{"formula": "MgScGaO4", "sg": "Imma", "xc": "PBEsol", "lowest Γ-point phonon frequency excluding acoustic modes (imaginary reported as negative) [cm^-1]": 145.4, "average electronic part of the relative permittivity": 4.062, "average lattice thermal conductivity at 300 K [W/m-K]": 26.02, "Tr(κL)/3 at 300 K with zero isotopic mass variance [W/m-K]": 26.27, "zero-frequency electronic refractive index (directional average)": 2.016}
{"formula": "Li3Ti3Ir3SnSi2", "sg": "Imm2", "case": "under biaxial strain of +2.25% in the (100) plane", "xc": "r²SCAN", "lowest Γ-point phonon frequency excluding acoustic modes (imaginary reported as negative) [cm^-1]": 98.45}
{"formula": "SnZn4Se5", "sg": "I-4", "xc": "HSE06", "lowest Γ-point phonon frequency excluding acoustic modes (imaginary reported as negative) [cm^-1]": 54.33}
{"formula": "CsRbSn2O3", "sg": "R-3m", "xc": "HISS", "lowest Γ-point phonon frequency excluding acoustic modes (imaginary reported as negative) [cm^-1]": 47.56}
{"formula": "Y4CNS2", "sg": "P2/m", "xc": "PBEsol", "lowest Γ-point phonon frequency excluding acoustic modes (imaginary reported as negative) [cm^-1]": 134.3, "dimensionless electron–phonon coupling λel-ph": 0.265, "electronic mean free path ℓ at 300 K [nm]": 11.47}
{"formula": "CaHOBr", "sg": "P63mc", "xc": "HSE06", "lowest Γ-point phonon frequency excluding acoustic modes (imaginary reported as negative) [cm^-1]": 46.87}
{"formula": "PbZn3S2Se2", "sg": "Pm", "case": "fixed HgZn3S2Se2 cell", "xc": "PBEsol", "lowest Γ-point phonon frequency excluding acoustic modes (imaginary reported as negative) [cm^-1]": 24.75}
{"formula": "ordered CdS0.6Te0.4", "sg": "I-4m2", "xc": "HSE06", "lowest Γ-point phonon frequency excluding acoustic modes (imaginary reported as negative) [cm^-1]": 30.87}
{"formula": "ZnTiF6", "sg": "Fm-3m", "xc": "SevenNet-0 (machine-learned potential)", "lowest Γ-point phonon frequency excluding acoustic modes (imaginary reported as negative) [cm^-1]": -34.79}
{"formula": "La2Au3Ga", "sg": "Pmm2", "case": "fixed Sr2Au3Ga cell", "xc": "PBEsol", "lowest Γ-point phonon frequency excluding acoustic modes (imaginary reported as negative) [cm^-1]": 45.95}
{"formula": "Mo4CuAl3", "sg": "P3m1", "xc": "SevenNet-l3i5 (machine-learned potential)", "lowest Γ-point phonon frequency excluding acoustic modes (imaginary reported as negative) [cm^-1]": -63.15}
{"formula": "ordered Cs0.5K0.5HI2", "sg": "I422", "xc": "LDA", "lowest Γ-point phonon frequency excluding acoustic modes (imaginary reported as negative) [cm^-1]": 17.87}
{"formula": "Ta2CuPdAl2", "sg": "C2/m", "xc": "r²SCAN", "lowest Γ-point phonon frequency excluding acoustic modes (imaginary reported as negative) [cm^-1]": 88.16}
{"formula": "La3TaO7", "sg": "C2221", "xc": "PBEsol", "lowest Γ-point phonon frequency excluding acoustic modes (imaginary reported as negative) [cm^-1]": 26.54, "average electronic part of the relative permittivity": 4.844, "zero-frequency electronic refractive index (directional average)": 2.201}
{"formula": "Ru6ZnGaSn4", "sg": "P6/mmm", "xc": "PBEsol", "lowest Γ-point phonon frequency excluding acoustic modes (imaginary reported as negative) [cm^-1]": -107.3}
{"formula": "Zr3NiO", "sg": "Cmcm", "case": "under biaxial strain of +1.5% in the (010) plane, other dimensions fixed", "xc": "PBEsol", "lowest Γ-point phonon frequency excluding acoustic modes (imaginary reported as negative) [cm^-1]": 87.72}
{"formula": "Ge4Si3C", "sg": "Pm", "case": "under biaxial strain of -3.6% in the (100) plane, other dimensions fixed", "xc": "PBEsol", "lowest Γ-point phonon frequency excluding acoustic modes (imaginary reported as negative) [cm^-1]": 34.04}
{"formula": "BaTa2As2O11", "sg": "R-3m", "xc": "r2SCAN+D3(BJ)", "lowest Γ-point phonon frequency excluding acoustic modes (imaginary reported as negative) [cm^-1]": -90.02, "average electronic part of the relative permittivity": 3.611, "zero-frequency electronic refractive index (directional average)": 1.900, "birefringence (ne − no)": -0.080}
{"formula": "CsLiMnTe2", "sg": "I-4m2", "case": "under biaxial strain of -1.6% in the (001) plane", "xc": "SevenNet-0 (machine-learned potential)", "remark": "not the ground state", "lowest Γ-point phonon frequency excluding acoustic modes (imaginary reported as negative) [cm^-1]": 32.51}
{"formula": "Sr2Rh", "sg": "Fm-3m", "xc": "optB88-vdW", "lowest Γ-point phonon frequency excluding acoustic modes (imaginary reported as negative) [cm^-1]": 105.6}
{"formula": "Ba3Lu2S6", "sg": "I4/mmm", "xc": "PBEsol", "lowest Γ-point phonon frequency excluding acoustic modes (imaginary reported as negative) [cm^-1]": 30.75, "average electronic part of the relative permittivity": 5.588, "zero-frequency electronic refractive index (directional average)": 2.364}
{"formula": "Sb3Se2", "sg": "R-3m", "case": "on the lattice of Sb3Te2", "xc": "PBEsol", "lowest Γ-point phonon frequency excluding acoustic modes (imaginary reported as negative) [cm^-1]": 13.02}
{"formula": "Li2SnO3", "sg": "Cmmm", "case": "+1.2% uniaxial deformation along [100]", "xc": "PET-OMat-S (machine-learned potential)", "lowest Γ-point phonon frequency excluding acoustic modes (imaginary reported as negative) [cm^-1]": 226.2}
{"formula": "2H-NbSe2", "case": "under biaxial strain of +3% in the (0001) plane", "xc": "rVV10", "lowest Γ-point phonon frequency excluding acoustic modes (imaginary reported as negative) [cm^-1]": 15.41}